First-principles data

PBEsol run on ordered NbV3Si0.5Ge1.5 (C2, monoclinic) finished: E_form = -0.31 eV per atom
HSE06 run on Mg2ScSbO6 (R3, rhombohedral) finished: E_form = -2.65 eV per atom
SevenNet-l3i5 (machine-learned potential) run on Ca3Mg2Cu2As4 (P-3m1, trigonal) finished: E_form = -0.87 eV per atom
LDA run on Ti4Ge2SnPb (P2/m) finished: E_form = -0.32 eV per atom
HSE06 run on BaBiAsO6 (P312, trigonal) finished: E_form = -1.59 eV per atom
PBEsol run on KAsH4 (C2, monoclinic) finished: E_form = 0.02 eV per atom
RPA@PBEsol run on CoPtPdCu (F-43m, cubic) (remark: doubtful: it includes the strain energy of another functional's geometry) finished: E_form = -0.10 eV per atom
WC run on La3Mg4Y (P4/mmm, tetragonal) finished: E_form = -0.09 eV per atom
SevenNet-l3i5 (machine-learned potential) run on Cs3TeO3F3 (R3, rhombohedral) finished: E_form = -1.99 eV per atom
RPA@r2SCAN run on MgPd2Ga (Fm-3m, cubic) finished: E_form = -0.74 eV per atom
r2SCAN run on MoReIrGe (F-43m, cubic) finished: E_form = 0.28 eV per atom
HSE06 run on La3FeGaS7 (P63, hexagonal), in the ferromagnetic phase (remark: doubtful: it includes the strain energy of another functional's geometry) finished: E_form = -1.73 eV per atom
MACE-MPA-0+D3(BJ) (machine-learned potential) run on Hf3PtS7Se (P3m1, trigonal) finished: E_form = -1.34 eV per atom
r2SCAN run on Ti4WC4N (R-3m, rhombohedral) finished: E_form = -1.05 eV per atom
r2SCAN+rVV10 run on Zr2SnSSe5 (Cm, monoclinic) (remark: doubtful: it includes the strain energy of another functional's geometry) finished: E_form = -1.18 eV per atom
rSCAN run on CsAlSe2 (C2/c) (remark: doubtful: it includes the strain energy of another functional's geometry) finished: E_form = -1.38 eV per atom